Relaxed structures from a DFT study of W on Se's site in free-standing monolayer 2H-MoSe2

They can include metastable forms and reference structures, such as a clean host or a free molecule. Learned potentials proposed many of the starting structures, and made any amorphous part.

A slab (Mo36Se71W, charge +1, net moment 3 μB), relaxed in r2SCAN+rVV10:
108
Lattice="19.822 0 0 -9.911 17.1663 0 0 0 19" pbc="T T F"
Se 0.017 1.897 7.753
Se 3.362 1.869 7.843
Se 1.645 4.863 7.765
Se -8.199 16.182 7.845
Se 8.173 16.171 7.765
Se 6.62 1.917 7.921
Se 9.919 1.913 7.928
Se 13.223 1.916 7.913
Se 16.535 1.924 7.861
Se -1.658 4.745 7.861
Se 4.974 4.764 7.883
Se 8.277 4.766 7.917
Se 11.575 4.766 7.927
Se 14.874 4.764 7.915
Se -3.307 7.618 7.913
Se 6.619 7.629 7.898
Se 9.925 7.621 7.918
Se 13.223 7.619 7.927
Se -0.017 7.659 7.878
Se 3.312 7.654 7.877
Se -4.957 10.481 7.929
Se -1.667 10.499 7.914
Se 1.64 10.506 7.893
Se 4.952 10.492 7.892
Se 8.265 10.48 7.899
Se 11.574 10.477 7.917
Se -6.611 13.337 7.922
Se 6.589 13.331 7.877
Se 9.924 13.337 7.883
Se -3.314 13.353 7.93
Se -0.016 13.361 7.916
Se 3.284 13.353 7.893
Se -4.945 16.206 7.927
Se -1.658 16.22 7.929
Se 1.637 16.221 7.914
Se 4.921 16.211 7.878
Mo 1.683 2.919 9.384
Mo 9.873 17.113 9.386
Mo -1.57 2.812 9.49
Mo 0.011 5.715 9.498
Mo 3.293 5.724 9.507
Mo 1.65 8.59 9.538
Mo 4.958 8.584 9.549
Mo 6.607 11.441 9.549
Mo 4.948 14.303 9.538
Mo 8.252 14.313 9.507
Mo 6.619 17.159 9.498
Mo 3.302 0.001 9.566
Mo 6.599 0.01 9.586
Mo 9.908 0.006 9.584
Mo 13.213 0.005 9.561
Mo 4.938 2.87 9.55
Mo 8.264 2.867 9.584
Mo 11.578 2.861 9.584
Mo 14.901 2.852 9.56
Mo -3.279 5.697 9.56
Mo 6.61 5.724 9.558
Mo 9.92 5.72 9.581
Mo 13.229 5.713 9.585
Mo -4.949 8.569 9.585
Mo -1.657 8.581 9.561
Mo 8.265 8.58 9.564
Mo 11.569 8.576 9.582
Mo -3.311 11.443 9.584
Mo -0.007 11.447 9.566
Mo 3.299 11.446 9.552
Mo 9.911 11.441 9.558
Mo 13.211 11.437 9.584
Mo -4.969 14.307 9.587
Mo -1.662 14.311 9.585
Mo 1.646 14.309 9.566
Mo 11.545 14.316 9.551
Se 1.62 4.742 11.144
Se 8.265 16.251 11.144
W 0.606 1.558 11.166
Se 3.236 1.912 11.245
Se 6.589 1.93 11.229
Se 9.92 1.912 11.242
Se 13.25 1.903 11.227
Se 16.626 1.885 11.172
Se -1.579 4.685 11.172
Se 14.9 4.749 11.229
Se 4.935 4.788 11.193
Se 8.256 4.778 11.234
Se 11.575 4.766 11.243
Se -3.283 7.601 11.228
Se 0.005 7.608 11.187
Se 3.294 7.617 11.189
Se 6.603 7.632 11.215
Se 9.91 7.63 11.235
Se 13.223 7.62 11.244
Se -4.956 10.48 11.243
Se -1.649 10.483 11.229
Se 1.653 10.485 11.211
Se 4.954 10.491 11.207
Se 8.254 10.492 11.215
Se 11.553 10.488 11.234
Se -6.637 13.357 11.23
Se -3.313 13.351 11.243
Se 0.001 13.351 11.23
Se 3.309 13.353 11.211
Se 6.613 13.365 11.189
Se 9.883 13.36 11.194
Se -4.962 16.216 11.238
Se -1.656 16.22 11.243
Se 1.66 16.213 11.229
Se 4.976 16.218 11.187
Se -8.297 16.271 11.247

A slab (Mo36Se71W, charge +2), relaxed in HSE06:
108
Lattice="19.6876 0 0 -9.8438 17.05 0 0 0 19" pbc="T T F"
Se -0.001 1.894 7.7
Se 3.334 1.858 7.886
Se 16.359 1.861 7.892
Se -1.635 4.794 7.891
Se 1.635 4.799 7.887
Se -8.149 16.076 7.889
Se 8.147 16.077 7.889
Se 6.576 1.899 7.976
Se 9.845 1.9 7.991
Se 13.114 1.899 7.977
Se 4.929 4.74 7.963
Se 8.208 4.74 7.988
Se 11.481 4.74 7.989
Se 14.759 4.74 7.965
Se -3.292 7.585 7.977
Se -0.001 7.629 7.953
Se 3.292 7.586 7.975
Se 6.568 7.579 7.988
Se 9.844 7.578 7.993
Se 13.12 7.579 7.99
Se -4.927 10.416 7.992
Se -1.646 10.429 7.985
Se 1.645 10.429 7.985
Se 4.927 10.417 7.991
Se 8.205 10.415 7.989
Se 11.483 10.414 7.99
Se -6.561 13.248 7.977
Se 6.56 13.248 7.976
Se -3.275 13.252 7.986
Se -0.001 13.261 7.99
Se 3.274 13.252 7.985
Se 9.844 13.253 7.964
Se -4.876 16.076 7.952
Se -1.629 16.102 7.985
Se 1.63 16.102 7.985
Se 4.877 16.077 7.953
Mo -0.001 0.068 9.468
Mo -1.578 2.806 9.474
Mo 1.585 2.809 9.463
Mo 6.563 0.001 9.625
Mo 9.844 0.005 9.642
Mo 13.125 0.002 9.626
Mo 4.899 2.839 9.599
Mo 8.2 2.846 9.64
Mo 11.489 2.846 9.641
Mo 14.79 2.839 9.602
Mo -3.267 5.663 9.602
Mo 0 5.7 9.559
Mo 3.268 5.664 9.599
Mo 6.557 5.68 9.634
Mo 9.844 5.685 9.645
Mo 13.131 5.68 9.636
Mo -1.642 8.525 9.626
Mo 1.642 8.524 9.625
Mo 4.924 8.519 9.64
Mo 8.205 8.524 9.645
Mo 11.483 8.524 9.646
Mo 14.764 8.519 9.641
Mo -3.286 11.364 9.643
Mo 0 11.365 9.64
Mo 3.285 11.364 9.642
Mo 6.568 11.368 9.64
Mo 9.844 11.373 9.635
Mo 13.119 11.368 9.641
Mo -8.213 14.23 9.601
Mo -4.923 14.207 9.626
Mo -1.642 14.209 9.641
Mo 1.642 14.209 9.64
Mo 4.922 14.207 9.626
Mo 8.213 14.23 9.6
Mo -6.547 17.041 9.558
Mo 6.547 17.041 9.56
W 0.014 1.895 11.123
Se 3.2 1.873 11.211
Se 16.488 1.873 11.213
Se -1.581 4.676 11.215
Se 1.582 4.674 11.211
Se -8.226 16.185 11.213
Se 8.226 16.183 11.211
Se 6.535 1.9 11.272
Se 9.844 1.9 11.293
Se 13.153 1.9 11.274
Se 4.901 4.724 11.265
Se 8.197 4.737 11.293
Se 11.491 4.737 11.294
Se 14.787 4.723 11.267
Se -3.272 7.551 11.274
Se 0 7.565 11.258
Se 3.272 7.551 11.272
Se 6.56 7.571 11.293
Se 9.844 7.578 11.3
Se 13.127 7.571 11.294
Se -4.927 10.416 11.294
Se -1.643 10.413 11.29
Se 1.642 10.412 11.289
Se 4.927 10.416 11.293
Se 8.207 10.424 11.294
Se 11.48 10.425 11.294
Se -6.581 13.283 11.274
Se -3.288 13.263 11.29
Se 0 13.261 11.292
Se 3.288 13.262 11.289
Se 6.581 13.282 11.273
Se 9.843 13.286 11.266
Se -4.933 16.11 11.258
Se -1.645 16.108 11.289
Se 1.645 16.108 11.289
Se 4.933 16.109 11.259

A slab (Mo36Se71W, charge +2, net moment 2 μB), relaxed in HSE06:
108
Lattice="19.6876 0 0 -9.8438 17.05 0 0 0 19" pbc="T T F"
Se 0.005 1.892 7.723
Se 3.347 1.86 7.838
Se 1.632 4.806 7.827
Se -8.14 16.063 7.838
Se 8.139 16.076 7.827
Se 16.417 1.916 7.894
Se -1.653 4.716 7.894
Se 4.934 4.738 7.932
Se 14.759 4.74 7.949
Se -0.012 7.6 7.93
Se 3.289 7.582 7.948
Se 9.848 13.25 7.932
Se 6.563 13.253 7.948
Se -4.884 16.081 7.923
Se 4.897 16.102 7.93
Se 6.569 1.912 7.954
Se 9.849 1.903 7.967
Se 13.127 1.905 7.951
Se 8.209 4.74 7.966
Se 11.484 4.741 7.968
Se -3.29 7.571 7.951
Se 6.568 7.58 7.963
Se 9.846 7.576 7.971
Se 13.121 7.576 7.968
Se -4.927 10.411 7.967
Se -1.649 10.421 7.957
Se 1.641 10.425 7.952
Se 4.926 10.417 7.962
Se 8.204 10.414 7.963
Se 11.484 10.412 7.966
Se -6.574 13.246 7.954
Se -3.281 13.252 7.958
Se -0.002 13.262 7.959
Se 3.276 13.258 7.952
Se -1.633 16.107 7.958
Se 1.635 16.109 7.957
Mo 0.018 0.016 9.384
Mo 1.635 2.818 9.384
Mo 16.427 0.018 9.536
Mo -1.541 2.784 9.506
Mo -0.005 5.657 9.536
Mo -6.55 17.043 9.536
Mo 6.554 0.006 9.597
Mo 9.844 0.006 9.614
Mo 13.129 0.011 9.599
Mo 4.884 2.85 9.573
Mo 8.201 2.848 9.617
Mo 11.495 2.847 9.618
Mo 14.796 2.841 9.588
Mo 3.265 5.645 9.565
Mo -3.265 5.658 9.588
Mo 6.555 5.68 9.61
Mo 9.844 5.685 9.624
Mo 13.129 5.681 9.617
Mo -1.648 8.516 9.599
Mo 1.637 8.52 9.592
Mo 4.922 8.518 9.612
Mo 8.205 8.524 9.621
Mo 11.483 8.524 9.624
Mo 14.767 8.513 9.618
Mo -3.287 11.364 9.614
Mo -0.002 11.363 9.608
Mo 3.282 11.366 9.608
Mo 6.569 11.371 9.612
Mo 9.843 11.375 9.611
Mo 13.119 11.366 9.617
Mo -4.932 14.213 9.597
Mo -1.645 14.211 9.61
Mo 1.643 14.212 9.608
Mo 4.925 14.215 9.592
Mo 8.228 14.242 9.565
Mo 11.459 14.237 9.573
Se 3.178 1.852 11.242
Se 6.529 1.907 11.242
Se 16.509 1.894 11.197
Se -1.588 4.647 11.197
Se 1.569 4.633 11.169
Se 4.895 4.731 11.24
Se -0.003 7.541 11.222
Se 3.263 7.54 11.236
Se -6.59 13.284 11.242
Se 6.586 13.296 11.236
Se 9.835 13.287 11.239
Se -4.931 16.108 11.233
Se 4.952 16.124 11.222
Se -8.218 16.213 11.242
Se 8.257 16.217 11.169
W 0.55 1.576 11.269
Se 9.848 1.899 11.268
Se 13.157 1.899 11.255
Se 8.196 4.738 11.271
Se 11.491 4.736 11.274
Se 14.787 4.724 11.252
Se -3.269 7.548 11.255
Se 6.557 7.574 11.267
Se 9.844 7.578 11.277
Se 13.129 7.572 11.274
Se -4.923 10.414 11.268
Se -1.642 10.409 11.259
Se 1.64 10.409 11.255
Se 4.922 10.419 11.261
Se 8.203 10.426 11.267
Se 11.479 10.425 11.271
Se -3.291 13.264 11.258
Se 0 13.261 11.259
Se 3.29 13.267 11.255
Se -1.648 16.11 11.258
Se 1.65 16.109 11.259

A slab (Mo36Se71W, charge +1, net moment 1 μB), relaxed in HSE06:
108
Lattice="19.6876 0 0 -9.8438 17.05 0 0 0 19" pbc="T T F"
Se -0.005 1.892 7.713
Se 16.327 1.856 7.828
Se -1.622 4.812 7.838
Se -8.128 16.08 7.838
Se 8.13 16.053 7.828
Se 3.265 1.911 7.92
Se 1.647 4.715 7.92
Se 14.76 4.739 7.943
Se 0.013 7.605 7.941
Se 9.843 13.254 7.943
Se -4.892 16.101 7.941
Se 4.873 16.074 7.926
Se 6.555 1.905 7.971
Se 9.836 1.902 7.98
Se 13.111 1.907 7.96
Se 4.927 4.739 7.963
Se 8.203 4.739 7.983
Se 11.479 4.74 7.978
Se -3.284 7.584 7.958
Se 3.287 7.566 7.971
Se 6.565 7.575 7.984
Se 9.843 7.577 7.985
Se 13.123 7.579 7.976
Se -4.923 10.418 7.976
Se -1.64 10.425 7.969
Se 1.647 10.422 7.971
Se 4.925 10.409 7.98
Se 8.204 10.413 7.978
Se 11.485 10.416 7.976
Se 3.275 13.248 7.967
Se 6.567 13.242 7.961
Se -6.558 13.254 7.958
Se -3.276 13.258 7.968
Se 0 13.261 7.973
Se -1.636 16.106 7.971
Se 1.626 16.103 7.967
Mo 19.654 0.017 9.371
Mo 18.045 2.805 9.37
Mo 3.284 0.022 9.55
Mo 1.52 2.773 9.541
Mo 6.549 17.042 9.525
Mo 6.559 0.005 9.613
Mo 9.842 0.005 9.626
Mo 13.126 0.003 9.602
Mo 4.889 2.849 9.604
Mo 8.193 2.845 9.631
Mo 11.487 2.846 9.627
Mo 14.801 2.84 9.576
Mo -3.26 5.654 9.571
Mo 0.022 5.675 9.55
Mo 3.272 5.652 9.604
Mo 6.557 5.68 9.631
Mo 9.845 5.684 9.636
Mo 13.134 5.678 9.62
Mo -4.918 8.518 9.623
Mo -1.635 8.518 9.606
Mo 1.644 8.519 9.614
Mo 4.921 8.514 9.631
Mo 8.205 8.525 9.636
Mo 11.485 8.525 9.632
Mo -6.566 11.373 9.623
Mo -3.282 11.366 9.623
Mo 0.003 11.364 9.623
Mo 3.285 11.363 9.626
Mo 6.568 11.366 9.627
Mo 9.844 11.377 9.62
Mo -8.217 14.24 9.571
Mo -4.925 14.217 9.605
Mo -1.641 14.211 9.623
Mo 1.643 14.21 9.621
Mo 4.925 14.207 9.603
Mo 8.219 14.24 9.577
W -0.455 1.632 11.225
Se 3.179 1.893 11.218
Se 13.161 1.902 11.248
Se 16.519 1.855 11.216
Se -1.562 4.622 11.157
Se 1.589 4.65 11.218
Se 14.801 4.723 11.241
Se -3.261 7.538 11.248
Se 0.004 7.546 11.239
Se -6.587 13.298 11.248
Se 6.587 13.288 11.249
Se 9.851 13.297 11.241
Se -4.947 16.122 11.239
Se 4.936 16.111 11.227
Se -8.262 16.226 11.156
Se 8.226 16.221 11.217
Se 6.527 1.898 11.265
Se 9.841 1.898 11.278
Se 4.901 4.724 11.27
Se 8.198 4.735 11.285
Se 11.495 4.736 11.28
Se 3.268 7.546 11.266
Se 6.559 7.573 11.285
Se 9.847 7.579 11.287
Se 13.134 7.572 11.276
Se -4.922 10.419 11.273
Se -1.639 10.408 11.268
Se 1.642 10.41 11.273
Se 4.924 10.415 11.279
Se 8.209 10.428 11.28
Se 11.484 10.43 11.276
Se -3.291 13.268 11.268
Se 0.001 13.262 11.272
Se 3.291 13.265 11.268
Se -1.648 16.108 11.272
Se 1.648 16.109 11.268

A slab (Mo36Se71W, charge +1, net moment 1 μB), relaxed in HSE06:
108
Lattice="19.6876 0 0 -9.8438 17.05 0 0 0 19" pbc="T T F"
Se 0.031 1.876 7.73
Se 3.349 1.865 7.844
Se 1.636 4.864 7.767
Se 8.09 16.043 7.768
Se -8.144 16.059 7.845
Se 16.447 1.899 7.924
Se -1.624 4.698 7.923
Se 4.947 4.738 7.902
Se 8.23 4.732 7.948
Se -0.02 7.626 7.899
Se 3.291 7.617 7.893
Se 6.58 7.578 7.921
Se -1.663 10.433 7.947
Se 1.623 10.444 7.917
Se 4.916 10.423 7.91
Se 8.212 10.404 7.922
Se 11.501 10.399 7.948
Se 6.533 13.233 7.893
Se 9.855 13.239 7.902
Se -0.026 13.276 7.947
Se 3.251 13.264 7.917
Se 1.618 16.115 7.947
Se 4.87 16.096 7.899
Se 6.577 1.906 7.953
Se 9.857 1.903 7.967
Se 13.147 1.906 7.958
Se 11.51 4.73 7.968
Se 14.79 4.722 7.962
Se -3.281 7.553 7.958
Se 9.867 7.564 7.95
Se 13.143 7.558 7.968
Se -4.923 10.404 7.967
Se -6.566 13.243 7.954
Se -3.298 13.265 7.964
Se -4.915 16.098 7.954
Se -1.653 16.115 7.964
Mo 1.675 2.929 9.363
Mo 9.784 16.978 9.364
Mo -1.479 2.748 9.546
Mo 0.017 5.707 9.516
Mo 3.28 5.699 9.511
Mo 8.188 14.201 9.511
Mo 6.55 17.023 9.517
Mo 3.257 0.014 9.564
Mo 6.544 0.015 9.61
Mo 9.835 0.008 9.613
Mo 8.207 2.849 9.611
Mo 11.506 2.84 9.618
Mo 14.819 2.828 9.599
Mo 4.897 2.857 9.565
Mo -3.243 5.643 9.599
Mo 6.569 5.686 9.574
Mo 9.859 5.679 9.61
Mo 13.152 5.668 9.623
Mo -4.91 8.507 9.618
Mo -1.641 8.529 9.588
Mo 1.638 8.54 9.552
Mo 4.926 8.531 9.56
Mo 8.213 8.52 9.582
Mo 11.496 8.514 9.61
Mo -3.293 11.37 9.613
Mo -0.011 11.375 9.589
Mo 3.274 11.37 9.567
Mo 6.559 11.359 9.56
Mo 9.845 11.36 9.575
Mo 13.12 11.359 9.611
Mo -4.944 14.217 9.611
Mo -1.658 14.218 9.611
Mo 1.627 14.213 9.589
Mo 4.907 14.203 9.553
Mo 11.458 14.223 9.565
Mo 3.278 17.048 9.588
W 0.511 1.601 11.078
Se 1.621 4.732 11.134
Se 8.196 16.121 11.134
Se 16.533 1.837 11.203
Se 3.173 1.92 11.214
Se 6.533 1.922 11.245
Se -1.528 4.655 11.203
Se 4.897 4.764 11.199
Se 0.015 7.574 11.204
Se 3.276 7.573 11.192
Se 6.558 7.583 11.223
Se -1.639 10.418 11.248
Se 1.642 10.419 11.222
Se 4.919 10.421 11.214
Se 8.196 10.421 11.223
Se -6.601 13.274 11.245
Se -0.005 13.264 11.247
Se 3.282 13.259 11.222
Se 6.564 13.267 11.192
Se 9.807 13.269 11.199
Se -4.955 16.122 11.245
Se 1.642 16.102 11.248
Se 4.932 16.091 11.205
Se -8.28 16.186 11.216
Se 9.851 1.901 11.265
Se 13.169 1.883 11.252
Se 8.198 4.748 11.251
Se 11.501 4.731 11.269
Se 14.815 4.708 11.263
Se -3.249 7.545 11.252
Se 9.843 7.578 11.253
Se 13.138 7.566 11.27
Se -4.924 10.41 11.265
Se 11.471 10.418 11.251
Se -3.299 13.268 11.263
Se -1.656 16.115 11.262

A slab (Mo36Se71W, net moment 2 μB), relaxed in HSE06:
108
Lattice="19.6876 0 0 -9.8438 17.05 0 0 0 19" pbc="T T F"
Se 1.645 4.892 7.744
Se 8.07 16.021 7.744
Se 3.355 1.864 7.838
Se -8.14 16.053 7.838
Se 0.056 1.861 7.854
Se 6.578 1.903 7.943
Se 13.145 1.899 7.945
Se 16.443 1.892 7.906
Se -1.62 4.706 7.905
Se 4.949 4.742 7.891
Se 8.234 4.728 7.931
Se -3.275 7.558 7.945
Se -0.02 7.621 7.899
Se 3.291 7.636 7.872
Se 6.582 7.579 7.902
Se 9.872 7.562 7.932
Se -1.662 10.436 7.939
Se 1.617 10.449 7.906
Se 4.909 10.427 7.892
Se 8.211 10.402 7.902
Se 11.506 10.397 7.931
Se -6.563 13.243 7.943
Se 6.517 13.223 7.872
Se 9.852 13.234 7.891
Se -0.03 13.279 7.941
Se 3.244 13.267 7.906
Se 1.616 16.113 7.939
Se 4.874 16.098 7.9
Se 9.858 1.898 7.956
Se 11.515 4.726 7.953
Se 14.797 4.718 7.954
Se 13.149 7.557 7.952
Se -4.918 10.406 7.956
Se -3.301 13.27 7.958
Se -4.928 16.106 7.959
Se -1.658 16.115 7.958
Mo 1.771 3.008 9.375
Mo 9.765 16.853 9.375
Mo -1.546 2.788 9.55
Mo 0.024 5.702 9.514
Mo 3.291 5.734 9.496
Mo 1.643 8.549 9.542
Mo 4.928 8.54 9.541
Mo 6.553 11.354 9.541
Mo 4.902 14.194 9.542
Mo 8.165 14.175 9.496
Mo 6.559 17.019 9.514
Mo 3.25 0.018 9.579
Mo 6.544 0.017 9.606
Mo 9.834 0.005 9.604
Mo 8.211 2.849 9.597
Mo 11.507 2.837 9.605
Mo 14.813 2.817 9.588
Mo 4.907 2.857 9.555
Mo -3.237 5.654 9.588
Mo 6.577 5.689 9.555
Mo 9.863 5.676 9.591
Mo 13.153 5.667 9.606
Mo -4.907 8.508 9.604
Mo -1.643 8.535 9.58
Mo 8.214 8.519 9.561
Mo 11.5 8.512 9.591
Mo -3.291 11.372 9.604
Mo -0.013 11.378 9.581
Mo 3.27 11.373 9.554
Mo 9.846 11.351 9.555
Mo 13.123 11.356 9.597
Mo -4.946 14.216 9.606
Mo -1.661 14.22 9.605
Mo 1.624 14.214 9.581
Mo 11.464 14.213 9.555
Mo 3.272 17.047 9.58
W 0.527 1.59 10.943
Se 1.658 4.774 11.145
Se 8.18 16.069 11.146
Se 16.518 1.841 11.206
Se 3.202 1.928 11.239
Se 6.537 1.927 11.237
Se 13.165 1.881 11.242
Se -1.538 4.666 11.206
Se 14.816 4.707 11.243
Se 4.905 4.774 11.178
Se 8.202 4.75 11.233
Se -3.25 7.55 11.242
Se 0.017 7.576 11.192
Se 3.286 7.593 11.181
Se 6.561 7.585 11.201
Se 9.845 7.577 11.231
Se -1.639 10.421 11.241
Se 1.641 10.423 11.212
Se 4.918 10.422 11.197
Se 8.196 10.417 11.201
Se 11.472 10.413 11.233
Se 6.552 13.249 11.181
Se -6.603 13.266 11.237
Se -0.008 13.266 11.24
Se 3.278 13.258 11.212
Se 9.803 13.257 11.178
Se -4.958 16.123 11.244
Se 1.64 16.101 11.241
Se 4.932 16.089 11.192
Se -8.272 16.155 11.238
Se 9.852 1.901 11.252
Se 11.503 4.731 11.252
Se 13.139 7.564 11.252
Se -4.924 10.409 11.252
Se -3.301 13.269 11.256
Se -1.657 16.116 11.256

A slab (Mo36Se71W, charge -1, net moment 1 μB), relaxed in r2SCAN+rVV10:
108
Lattice="19.822 0 0 -9.911 17.1663 0 0 0 19" pbc="T T F"
Se 1.675 4.97 7.714
Se 8.097 16.092 7.715
Se 0.104 1.847 7.936
Se 3.371 1.884 7.875
Se 13.243 1.906 7.949
Se 16.575 1.885 7.917
Se -1.605 4.731 7.917
Se 4.987 4.784 7.894
Se 8.296 4.758 7.937
Se -3.288 7.606 7.949
Se 6.631 7.632 7.902
Se 9.948 7.608 7.936
Se -0.016 7.687 7.898
Se 3.319 7.713 7.865
Se -1.676 10.513 7.941
Se 1.621 10.531 7.903
Se 4.936 10.502 7.886
Se 8.268 10.468 7.902
Se 11.59 10.463 7.937
Se 6.543 13.296 7.865
Se 9.913 13.316 7.894
Se -0.04 13.375 7.943
Se 3.254 13.358 7.903
Se -8.205 16.164 7.874
Se 1.62 16.223 7.942
Se 4.898 16.198 7.898
Se 6.618 1.919 7.955
Se 9.927 1.909 7.962
Se 14.92 4.737 7.964
Se 11.606 4.752 7.96
Se 13.251 7.6 7.959
Se -4.949 10.475 7.962
Se -6.612 13.335 7.955
Se -3.331 13.365 7.968
Se -4.968 16.22 7.966
Se -1.678 16.229 7.968
Mo 1.809 3.137 9.401
Mo 9.753 16.892 9.401
Mo 0.057 5.763 9.521
Mo 3.324 5.811 9.501
Mo 1.657 8.624 9.547
Mo 4.965 8.61 9.545
Mo 6.589 11.423 9.545
Mo 8.193 14.243 9.501
Mo 4.923 14.281 9.547
Mo 6.601 17.097 9.522
Mo 3.296 0.003 9.618
Mo 6.582 0.016 9.625
Mo 9.899 0.005 9.617
Mo -1.546 2.8 9.567
Mo 11.593 2.85 9.617
Mo 14.927 2.816 9.598
Mo 4.944 2.894 9.571
Mo 8.272 2.868 9.61
Mo -3.234 5.692 9.598
Mo 6.628 5.733 9.564
Mo 9.94 5.711 9.602
Mo 13.259 5.696 9.619
Mo -4.931 8.562 9.617
Mo -1.65 8.601 9.59
Mo 8.275 8.574 9.568
Mo 11.587 8.563 9.602
Mo 9.912 11.42 9.564
Mo 13.216 11.429 9.61
Mo -3.314 11.452 9.617
Mo -0.017 11.463 9.59
Mo 3.286 11.455 9.558
Mo -4.982 14.318 9.625
Mo -1.677 14.319 9.619
Mo 1.627 14.31 9.59
Mo 11.529 14.297 9.571
Mo 3.289 17.156 9.59
W 0.607 1.558 10.785
Se 16.652 1.827 11.221
Se -1.516 4.693 11.221
Se 4.942 4.825 11.196
Se 8.263 4.783 11.249
Se 1.694 4.862 11.188
Se 0.024 7.643 11.207
Se 6.609 7.642 11.214
Se 9.919 7.625 11.246
Se 3.315 7.671 11.197
Se 1.649 10.504 11.226
Se 4.946 10.496 11.211
Se 8.249 10.483 11.214
Se 11.552 10.479 11.249
Se 3.291 13.347 11.226
Se 6.577 13.321 11.197
Se 9.855 13.334 11.196
Se 8.2 16.129 11.187
Se 4.956 16.185 11.207
Se 6.581 1.946 11.257
Se 9.923 1.913 11.272
Se 13.264 1.885 11.261
Se 3.226 1.956 11.26
Se 14.941 4.725 11.257
Se 11.594 4.757 11.27
Se -3.26 7.598 11.26
Se 13.24 7.608 11.27
Se -4.954 10.477 11.272
Se -1.65 10.497 11.258
Se -6.654 13.354 11.257
Se -3.327 13.359 11.277
Se -0.013 13.359 11.259
Se -4.983 16.228 11.286
Se -1.671 16.229 11.277
Se 1.648 16.208 11.259
Se -8.34 16.253 11.261

A slab (Mo36Se71W, charge -1, net moment 3 μB), relaxed in r2SCAN+rVV10:
108
Lattice="19.822 0 0 -9.911 17.1663 0 0 0 19" pbc="T T F"
Se 1.651 4.936 7.734
Se 8.113 16.129 7.734
Se 3.372 1.878 7.825
Se -8.2 16.168 7.825
Se 0.064 1.87 7.865
Se 6.63 1.907 7.932
Se 13.231 1.909 7.941
Se 16.552 1.905 7.901
Se -1.633 4.741 7.901
Se 4.972 4.767 7.896
Se 8.284 4.76 7.931
Se -3.297 7.614 7.941
Se 6.621 7.631 7.903
Se 9.934 7.616 7.933
Se -0.019 7.674 7.901
Se 3.312 7.694 7.869
Se -1.668 10.505 7.937
Se 1.63 10.52 7.907
Se 4.941 10.499 7.896
Se 8.265 10.478 7.903
Se 11.582 10.473 7.931
Se -6.595 13.332 7.932
Se 6.555 13.312 7.869
Se 9.92 13.338 7.896
Se -0.023 13.365 7.94
Se 3.267 13.356 7.907
Se -4.945 16.207 7.947
Se 1.631 16.219 7.937
Se 4.907 16.207 7.901
Se 9.925 1.908 7.954
Se 11.589 4.759 7.951
Se 14.894 4.752 7.95
Se 13.236 7.612 7.951
Se -4.949 10.478 7.954
Se -3.311 13.354 7.953
Se -1.658 16.218 7.953
Mo 1.793 3.049 9.372
Mo 9.819 16.95 9.372
Mo 0.023 5.739 9.519
Mo 3.294 5.784 9.5
Mo 8.201 14.282 9.499
Mo 6.604 17.138 9.519
Mo 3.297 0.004 9.571
Mo 6.604 0.011 9.605
Mo 9.907 0 9.608
Mo -1.566 2.812 9.556
Mo 4.949 2.849 9.551
Mo 14.907 2.836 9.588
Mo 8.264 2.864 9.6
Mo 11.584 2.856 9.608
Mo -3.262 5.699 9.588
Mo 6.616 5.727 9.56
Mo 9.926 5.716 9.596
Mo 13.24 5.707 9.608
Mo -4.94 8.567 9.608
Mo -1.655 8.594 9.586
Mo 1.655 8.61 9.55
Mo 4.958 8.598 9.55
Mo 8.265 8.579 9.568
Mo 11.576 8.573 9.596
Mo -3.306 11.447 9.608
Mo 6.596 11.435 9.55
Mo 9.911 11.434 9.56
Mo 13.215 11.438 9.6
Mo -0.009 11.454 9.589
Mo 3.291 11.451 9.564
Mo -8.252 14.317 9.551
Mo -4.966 14.302 9.605
Mo -1.663 14.312 9.609
Mo 1.638 14.308 9.589
Mo 4.934 14.288 9.55
Mo 3.292 17.163 9.586
W 0.518 1.608 10.922
Se 3.203 1.938 11.235
Se 6.583 1.929 11.247
Se 16.631 1.861 11.216
Se -1.556 4.695 11.216
Se 14.917 4.739 11.25
Se 1.662 4.802 11.162
Se 4.927 4.789 11.176
Se 8.252 4.779 11.242
Se 0.015 7.626 11.204
Se 3.305 7.646 11.199
Se 6.602 7.633 11.215
Se 9.91 7.63 11.242
Se 1.653 10.494 11.229
Se 4.951 10.493 11.213
Se 8.253 10.493 11.215
Se 11.55 10.491 11.242
Se 3.301 13.349 11.229
Se 6.594 13.342 11.199
Se -6.638 13.362 11.246
Se 9.879 13.366 11.176
Se -4.978 16.226 11.249
Se 4.966 16.201 11.204
Se 8.235 16.186 11.162
Se -8.336 16.283 11.235
Se 9.918 1.912 11.261
Se 13.254 1.895 11.253
Se 11.579 4.764 11.262
Se -3.274 7.602 11.253
Se 13.227 7.617 11.262
Se -4.956 10.482 11.26
Se -1.648 10.49 11.254
Se -3.316 13.356 11.266
Se -0.004 13.354 11.254
Se -1.662 16.222 11.266
Se 1.654 16.209 11.255
